Calculated properties

Calculations on the (21-31) surface of YNi2Zn3 in P6/mmm (no spin) with r²SCAN yield a surface energy of 1.53 J/m². Calculations on Hf2CO (110) in Fd-3m, cubic with r²SCAN yield a surface energy of 2.03 J/m². With r²SCAN, we obtain for the (10-10) surface of Zr5InBi3 in P63/mcm a surface energy of 0.96 J/m². With r²SCAN, we obtain for Ti5Si3O (10-12) in P6_3/mcm, hexagonal a surface energy of 2.15 J/m². Calculations on CaAlCrO4 (101) in Pnma, orthorhombic with r²SCAN yield a surface energy of 1.77 J/m². Calculations on the (010) surface of In16SnSe8S15 in Cm with r²SCAN (remark: perhaps lowered by a distortion) yield a surface energy of 0.35 J/m². Calculations on Pd3Pb3Bi4 (11-20) in R-3, rhombohedral with r²SCAN+rVV10 yield a surface energy of 0.61 J/m². Calculations on the (010) surface of MgInSnAs3 in Imm2 with r²SCAN+rVV10 yield a surface energy of 0.77 J/m². Calculations on Cu2SeS (114) in I-42d, tetragonal with PBEsol yield a surface energy of 0.51 J/m². With r²SCAN, we obtain for the (100) surface of Na2Sr2(O2)3 in I213 (remark: may be polar) a surface energy of 0.69 J/m². With r²SCAN, we obtain for Be27S26 (110) in F-43m, cubic a surface energy of 0.68 J/m². Calculations on the (21-31) surface of KIn3Cl4 in R3m with r²SCAN+rVV10 yield a surface energy of 0.27 J/m². Calculations on WNiPt (001) in P2_1/m, monoclinic (no spin) with r²SCAN yield a surface energy of 2.84 J/m². With r²SCAN, we obtain for the (10-14) surface of PmAlO3 in R-3c a surface energy of 1.56 J/m². Calculations on Li11N4H (21-30) in P6_3mc, hexagonal with r²SCAN yield a surface energy of 0.66 J/m². Calculations on tetragonal TlInSe2 (100) with r²SCAN yield a surface energy of 0.20 J/m². With r²SCAN, we obtain for the (10-10) surface of Ti6Ru6OsAl in R-3 a surface energy of 2.96 J/m². With r²SCAN, we obtain for RhTa7Nb7ReO40 (010) in Cm, monoclinic a surface energy of 1.06 J/m². Calculations on Ca2RuO4 (001) in Pbca, orthorhombic with r²SCAN yield a surface energy of 0.83 J/m². With PBEsol, we obtain for α-LiAlO2 (10-17) a surface energy of 1.17 J/m². Calculations on Hf2Ta4Rh5Ir2Sb7 (10-1) in P1, triclinic with r²SCAN (remark: may be polar) yield a surface energy of 1.75 J/m². With r²SCAN, we obtain for CsErS2 (10-11) in R-3m, rhombohedral a surface energy of 0.46 J/m². Calculations on Bi2Sn4SiO13 (010) in C2/c, monoclinic with r²SCAN+rVV10 yield a surface energy of 1.24 J/m². With r²SCAN, we obtain for TlAlAs2 (101) in I-42d, tetragonal (remark: may be polar) a surface energy of 0.74 J/m².